Simulation summary

We ran DFT-PBEsol on LaK2RbBr6 (R3) (+0.5% biaxial strain in the (0001) plane) (remark: without LO-TO splitting) and found that its highest optical phonon frequency at Γ is 160 1/cm. We ran DFT-r2SCAN on AlInPSb (Pmm2) (-3% biaxial strain in the (001) plane) and found that its total energy per atom referenced to zero strain is 15.28 meV/atom and its half-trace of the in-plane stress tensor (compression negative) is -3.082 GPa. We ran DFT-PBEsol on PbSrNa2I6 (R3) (remark: doubtful) and found that its electron effective mass is 1.18 m0. When FeCrW2 (Fm-3m) is calculated with DFT (LDA), the calculated band gap is 0.00 eV. When BGa3Al4N8 (P3m1) is calculated with DFT (LDA), the formation energy per atom is -1.15 eV/atom. When NiZrGeSi (Pmn2_1) is calculated with DFT-r2SCAN, the volume per atom is 15.0 A^3/atom. When Cu4SnSb (P4/mmm) is calculated with MS-PBEl, the near-Fermi-level density of states (DOS, window half-width ≈ 0.2 eV) is 0.333 states/eV per atom. We ran DFT-PBEsol on W2Ta3N5 (P-6m2) and found that its K_0 is 378 GPa.